Simulation summary

At the transition-state theory on r²SCAN+rVV10 level, the reaction AlMe3 → AlMe2* + Me* (AlMe3 = trimethylaluminium) on clean W(110) surface (1.13 nm² cell, gas at 10 Pa) (remark: this method missed its lab check on sticking probabilities; an upper limit; no saddle was found) shows a log10 γ (γ = reaction probability per collision) at 250 °C of 0.0.

At the transition-state theory with Eckart tunneling on ωB97M-V//ωB97X-D3(BJ) level, the gas-phase oxidative addition Co(CO)2(NO) + NH3 → CoH(NH2)(CO)2(NO) (remark: this method missed its lab check on rates; spin-contaminated; may be far slower at low pressure) shows a log10 of the per-collision reaction probability at 100 °C in the high-pressure limit of -24.1, a log10 of the per-collision reaction probability at 200 °C in the high-pressure limit of -19.9, a log10 of the per-collision reaction probability at 300 °C in the high-pressure limit of -17.1 and a log10 of the per-collision reaction probability at 400 °C in the high-pressure limit of -15.1.

According to transition-state theory with Eckart tunneling on ωB97M-V//ωB97X-D3(BJ), the gas-phase reaction CH3CH2SH + Si(OCH3)(OSiH3)3 → CH3OH + Si(OSiH3)3(SCH2CH3) (second reactant: a molecular model of a methoxy group; surface modeled: silica) (remark: not checked against measurements) has a log10 of the per-collision reaction probability at 100 °C in the high-pressure limit of -25.3, a log10 of the per-collision reaction probability at 200 °C in the high-pressure limit of -21.6, a log10 of the per-collision reaction probability at 300 °C in the high-pressure limit of -19.1 and a log10 of the per-collision reaction probability at 400 °C in the high-pressure limit of -17.4.

According to transition-state theory on r²SCAN+rVV10, the reaction MoCl5 → MoCl4* + Cl* (opening one of the surface's Si-O bonds) on dehydrated surface of amorphous SiO₂ bearing strained, exposed Si centers and 1.4 free OH groups per square nanometer (1.45 nm² cell, gas at 10 Pa) (remark: this method missed its lab check on sticking probabilities; an upper limit; no saddle was found; one patch of a glass that a learned potential made; the slab has a lower form) has a log10 γ (γ = reaction probability per collision) at 250 °C of 0.0.

At the transition-state theory on HSE06-D3(BJ)//r²SCAN+rVV10 level, the reaction Ru(PhEt)(Et-chd) → Ru(PhEt)* + Et-chd (Ru(PhEt)(Et-chd) = (1-ethyl-1,4-cyclohexadiene)(ethylbenzene)ruthenium) on Cu₂O(100) slab with 5.6 bridge-bonded OH per nm² (native Cu oxide model) (1.43 nm² cell, gas at 10 Pa) (remark: r2SCAN+rVV10 missed its lab check on sticking probabilities; a higher saddle may lie on the way; a lower path may exist; with estimated vibrations) shows a log10 γ (γ = reaction probability per collision) at 250 °C of -18.2.

At the transition-state theory on optB88-vdW//r²SCAN+rVV10 level, the reaction [C4H10N]* + MoCl5 → Cl* + [C4H10N]MoCl4 at a full inhibitor layer of butylamine (bound by BuNH2 → C4H10N* + ½ H2; 5.6 per nm²) on bare TiN(100) (1.78 nm² cell, gas at 10 Pa) (remark: not checked against measurements; from a constrained structure, not a true saddle; the top may be a constrained point on the way into the layer; with estimated vibrations) shows a log10 γ (γ = reaction probability per collision) at 400 °C of -1.6.

According to transition-state theory with Eckart tunneling on ωB97M-V//ωB97X-D3(BJ), the exchange reaction SiCl(CH₃)₃(g) + BH₃(g) → SiHCl(CH₃)₂(g) + BH₂CH₃(g) (remark: not checked against measurements) has a log10 of the per-collision reaction probability at 100 °C in the high-pressure limit of -12.3, a log10 of the per-collision reaction probability at 200 °C in the high-pressure limit of -10.8, a log10 of the per-collision reaction probability at 300 °C in the high-pressure limit of -9.7 and a log10 of the per-collision reaction probability at 400 °C in the high-pressure limit of -9.0.

At the transition-state theory on r²SCAN+rVV10 level, the reaction [C5H7O2]* + Mo(C6H6)2 → [C5H7O2]Mo(C6H6)* + C6H6 at a full inhibitor layer of acetylacetone (enol) (bound by Hacac + NH2* → C5H7O2* + NH3; 3.4 per nm²), less one molecule per cell, on amorphous Si3N4 with 4.3 NH2 and 4.3 NH per nm² (1.16 nm² cell, gas at 10 Pa) (remark: not checked against measurements; a structure isn't fully relaxed; from a constrained structure, not a true saddle; its edge-sharing tetrahedra may be unusually reactive; one patch of a glass that a learned potential made; the slab has a lower form; with estimated vibrations) shows a log10 γ (γ = reaction probability per collision) at 250 °C of -10.8.

According to transition-state theory on optB88-vdW//r²SCAN+rVV10, the reaction RuO4 → RuO3* + O* at a full inhibitor layer of aniline (bound by aniline → C6H6N* + ½ H2; 1.9 per nm²) on clean Ru(0001) surface (1.57 nm² cell, gas at 10 Pa) (remark: not checked against measurements; an upper limit; with estimated vibrations) has a log10 γ (γ = reaction probability per collision) at 250 °C of 0.0.

At the transition-state theory with Eckart tunneling on ωB97M-V//ωB97X-D3(BJ) level, the reaction SiCl₄(g) + Si₂H₆(g) → SiH₃SiCl₃(g) + SiH₃Cl(g) (remark: not checked against measurements) shows a log10 of the per-collision reaction probability at 100 °C in the high-pressure limit of -41.6, a log10 of the per-collision reaction probability at 200 °C in the high-pressure limit of -33.9, a log10 of the per-collision reaction probability at 300 °C in the high-pressure limit of -28.8 and a log10 of the per-collision reaction probability at 400 °C in the high-pressure limit of -25.1.

According to transition-state theory with Eckart tunneling on ωB97M-V//ωB97X-D3(BJ), the reaction IrCl₃(g) + SiH₄(g) → Ir(SiH₃)Cl₂(g) + HCl(g) (remark: not checked against measurements; in ωB97M-V at 300 °C it's limited by collisions, so only an upper bound; overstated, as the saddle lies below the reactants; strong spin-orbit coupling is left out) has a log10 of the per-collision reaction probability at 100 °C in the high-pressure limit of 0.0, a log10 of the per-collision reaction probability at 200 °C in the high-pressure limit of 0.0, a log10 of the per-collision reaction probability at 300 °C in the high-pressure limit of -0.2 and a log10 of the per-collision reaction probability at 400 °C in the high-pressure limit of -0.5.

At the transition-state theory on rev-vdW-DF2//r²SCAN+rVV10 level, the reaction MoCl5 → MoCl4* + Cl* at a full inhibitor layer of pivalic acid (bound by tBuCOOH → C5H9O* + O* + ½ H2; 2.6 per nm²), less one molecule per cell, on clean Mo(110) surface (1.54 nm² cell, gas at 10 Pa) (remark: not checked against measurements; an upper limit; with estimated vibrations) shows a log10 γ (γ = reaction probability per collision) at 400 °C of 0.0.

According to transition-state theory with Eckart tunneling on ωB97M-V//ωB97X-D3(BJ), the gas-phase reaction Si(CH3)3(OCH3) + Si(OCH3)(OSiH3)3 → Si(CH3)3(OSi(OSiH3)3) + CH3OCH3 (second reactant: a molecular model of a methoxy group; surface modeled: silica) (remark: not checked against measurements) has a log10 of the per-collision reaction probability at 100 °C in the high-pressure limit of -50.0, a log10 of the per-collision reaction probability at 200 °C in the high-pressure limit of -41.2, a log10 of the per-collision reaction probability at 300 °C in the high-pressure limit of -35.4 and a log10 of the per-collision reaction probability at 400 °C in the high-pressure limit of -31.3.

At the transition-state theory on r²SCAN+rVV10 level, the reaction MoCl5 → MoCl4* + Cl* on clean Co(0001) surface (0.84 nm² cell, gas at 10 Pa) (remark: this method missed its lab check on sticking probabilities; an upper limit; no saddle was found) shows a log10 γ (γ = reaction probability per collision) at 250 °C of 0.0.

At the transition-state theory with Eckart tunneling on ωB97M-V//ωB97X-D3(BJ) level, the gas-phase ligand exchange Rh(C2H4)2Cp + AlH3 → RhH(C2H4)2 + AlH2Cp (remark: not checked against measurements) shows a log10 of the per-collision reaction probability at 100 °C in the high-pressure limit of -9.6, a log10 of the per-collision reaction probability at 200 °C in the high-pressure limit of -7.7, a log10 of the per-collision reaction probability at 300 °C in the high-pressure limit of -7.1 and a log10 of the per-collision reaction probability at 400 °C in the high-pressure limit of -6.7.

According to transition-state theory with Eckart tunneling on ωB97M-V//ωB97X-D3(BJ), the gas-phase reaction Hf(N(CH3)2)3Cp + cyclo[OSiH2OSiH2] → Hf(OSiH2OSiH2N(CH3)2)(N(CH3)2)2Cp (second reactant: a molecular model of a siloxane ring of two Si; surface modeled: silica) (remark: not checked against measurements; in ωB97M-V at 300 °C it's limited by collisions, so only an upper bound; overstated, as the saddle lies below the reactants) has a log10 of the per-collision reaction probability at 100 °C in the high-pressure limit of 0.0, a log10 of the per-collision reaction probability at 200 °C in the high-pressure limit of 0.0, a log10 of the per-collision reaction probability at 300 °C in the high-pressure limit of 0.0 and a log10 of the per-collision reaction probability at 400 °C in the high-pressure limit of 0.0.

At the transition-state theory with Eckart tunneling on ωB97M-V//ωB97X-D3(BJ) level, the gas-phase silylation NbF5 + Si2Cl6 → Nb(SiCl3)F4 + SiCl3F (remark: not checked against measurements) shows a log10 of the per-collision reaction probability at 100 °C in the high-pressure limit of -23.1, a log10 of the per-collision reaction probability at 200 °C in the high-pressure limit of -19.5, a log10 of the per-collision reaction probability at 300 °C in the high-pressure limit of -17.1 and a log10 of the per-collision reaction probability at 400 °C in the high-pressure limit of -15.3.

At the transition-state theory on HSE06-D3(BJ)//r²SCAN+rVV10 level, the reaction O-H* + Ru(acac)3 → O-Ru(acac)2* + Hacac (Ru(acac)3 = tris(acetylacetonato)ruthenium) on amorphous MoO₃, OH coverage 4.1 nm⁻² (native MoOx model) (1.46 nm² cell, gas at 10 Pa) (remark: r2SCAN+rVV10 missed its lab check on sticking probabilities; an upper limit; from a constrained structure, not a true saddle; one patch of a glass that a learned potential made; with estimated vibrations) shows a log10 γ (γ = reaction probability per collision) at 250 °C of -5.2.

At the transition-state theory with Eckart tunneling on ωB97M-V//ωB97X-D3(BJ) level, the gas-phase silylation Cu(P(CH3)3)(acac) + SiH4 → Cu(P(CH3)3)(SiH3) + Hacac (Hacac: acetylacetone (enol), acac: acetylacetonate) (remark: not checked against measurements) shows a log10 of the per-collision reaction probability at 100 °C in the high-pressure limit of -20.1, a log10 of the per-collision reaction probability at 200 °C in the high-pressure limit of -16.8, a log10 of the per-collision reaction probability at 300 °C in the high-pressure limit of -14.6 and a log10 of the per-collision reaction probability at 400 °C in the high-pressure limit of -13.1.

According to transition-state theory with Eckart tunneling on ωB97M-V//ωB97X-D3(BJ), the gas-phase oxygen transfer Ru(C2H5)Cp(CO) + N2O → RuO(C2H5)Cp(CO) + N2 (remark: this method missed its lab check on rates; needs a change of spin, so may be far slower) has a log10 per-collision reaction probability (singlet PES, HPL, 100 °C) of -21.9, a log10 per-collision reaction probability (singlet PES, HPL, 200 °C) of -18.1, a log10 per-collision reaction probability (singlet PES, HPL, 300 °C) of -15.6 and a log10 per-collision reaction probability (singlet PES, HPL, 400 °C) of -13.9.

According to transition-state theory with Eckart tunneling on ωB97M-V//ωB97X-D3(BJ), the gas-phase protolysis Pt(CH3)2(cod) + HCOOH → Pt(HCOO)(CH3)(cod) + CH4 (cod: 1,5-cyclooctadiene) (remark: this method missed its lab check on rates) has a log10 of the per-collision reaction probability at 100 °C in the high-pressure limit of -15.8, a log10 of the per-collision reaction probability at 200 °C in the high-pressure limit of -13.7, a log10 of the per-collision reaction probability at 300 °C in the high-pressure limit of -12.3 and a log10 of the per-collision reaction probability at 400 °C in the high-pressure limit of -11.3.

At the transition-state theory with Eckart tunneling on ωB97M-V//ωB97X-D3(BJ) level, the gas-phase reaction MoF6 + Si(NH2)(OSiH3)3 → Mo(NHSi(OSiH3)3)F5 + HF (second reactant: a molecular model of an amino group on oxide; surface modeled: silicon oxynitride) (remark: not checked against measurements) shows a log10 of the per-collision reaction probability at 100 °C in the high-pressure limit of -16.3, a log10 of the per-collision reaction probability at 200 °C in the high-pressure limit of -14.4, a log10 of the per-collision reaction probability at 300 °C in the high-pressure limit of -13.1 and a log10 of the per-collision reaction probability at 400 °C in the high-pressure limit of -12.3.

At the transition-state theory with Eckart tunneling on ωB97M-V//ωB97X-D3(BJ) level, the reaction of MoOCl₄ with N₂H₄ to form MoO(NH₂NH)Cl₃ and HCl in the gas phase (remark: this method missed its lab check on rates; overstated, as the saddle lies below the reactants) shows a log10 of the per-collision reaction probability at 100 °C in the high-pressure limit of -0.6, a log10 of the per-collision reaction probability at 200 °C in the high-pressure limit of -1.6, a log10 of the per-collision reaction probability at 300 °C in the high-pressure limit of -2.3 and a log10 of the per-collision reaction probability at 400 °C in the high-pressure limit of -2.7.

At the transition-state theory with Eckart tunneling on ωB97M-V//ωB97X-D3(BJ) level, the gas-phase oxidative addition Rh(MeCp) + NH3 → RhH(MeCp)(NH2) (remark: this method missed its lab check on rates; needs a change of spin, so may be far slower; may be far slower at low pressure) shows a log10 reaction probability per collision (100 °C, triplet channel, high-pressure limit) of -7.6, a log10 reaction probability per collision (200 °C, triplet channel, high-pressure limit) of -7.0, a log10 reaction probability per collision (300 °C, triplet channel, high-pressure limit) of -6.5 and a log10 reaction probability per collision (400 °C, triplet channel, high-pressure limit) of -6.1.